RhPt2Zn (space group Cmmm), neutral Pt vacancy, 32-atom cell, from the pure elements; r2SCAN+SOC (remark: doubtful: it includes the strain energy of another functional's geometry); E_form 1.87 eV
Ca2AgGa5 (space group P21/m, #11), neutral carbon in an interstitial position, 32-atom cell, from the pure elements; PBEsol; E_form 2.69 eV
Ca5Mg (space group P4/mmm), neutral O interstitial, 24-atom cell, Ca-rich; LDA; E_form -5.74 eV
double perovskite cesium sodium yttrium chloride, neutral cesium vacancy, 30-atom cell, from the pure elements; r²SCAN (remark: doubtful: it includes the strain energy of another functional's geometry); E_form 6.26 eV
In2GaAlAs4 (space group I-42m, #121), neutral gallium antisite on the aluminum site, 40-atom cell, from the pure elements; r²SCAN; E_form 0.39 eV
WTiC2 (space group Pmm2), neutral Ti-on-W antisite, 32-atom cell, from the pure elements; r²SCAN; E_form -0.55 eV
V2Mn3CoSi2 (space group R3m, #160), neutral manganese vacancy (site 1 of 3), 32-atom cell, from the pure elements; r²SCAN (remark: doubtful: a missing or small moment may come from starting with too little spin, or none); E_form 1.53 eV
Ca8As5S (space group I-4, #82), neutral arsenic vacancy (site 1 of 2), 28-atom cell, from the pure elements; PBEsol; E_form 1.42 eV